With HSE06-D3(BJ)//r2SCAN+rVV10, we obtain for the etch step (*O)2SiF2 + HF(g) + NH3(g) → (*O)SiF3 + *OH + NH3(g) (HF breaking the Si-O back bond, with NH3 as the proton's relay; once the site has reacted with 1 HF) on amorphous SiO<sub>2</sub> surface with 4.1 OH nm⁻² (four-coordinate silicon site, initial bond distances 1.57 and 1.57 Å to fluorine, 1.61 and 1.61 Å to oxygen, 1.45 nm² cell) (remark: r2SCAN+rVV10 missed its lab check on barriers; a better way to the gas may need less; one patch of a glass that a learned potential made; one site of one small amorphous model; the surface is metastable, as it has a lower form) an overall activation energy with desorption included, taken as the largest climb from any state to a later one of 1.25 eV.